Computed values

(100) Nb5V surface (space group C2/m, No. 12), 19.4 Å thick film by r²SCAN → work function 3.68 eV